low-density non-crystalline InGaZnO₄ (mass density 4.75 g/cm³), O atom (bonded to 2 In, 1 Ga and 1 Zn; 3.03 Å from the defect) at an O vacancy (charge +2; the missing O was bonded to 2 In and 1 Zn; nearest metals In at 2.5 Å, Zn at 2.6 Å, In at 2.7 Å, Ga at 3.3 Å and Ga at 3.6 Å) by HSE06 on r2SCAN geometries (remark: such values missed their lab check; a learned potential made the glass; the structure isn't a minimum in HSE06; includes a lasting rearrangement of the glass; the sign means little, as η is near 1) -> C_Q(¹⁷O) -3.48 MHz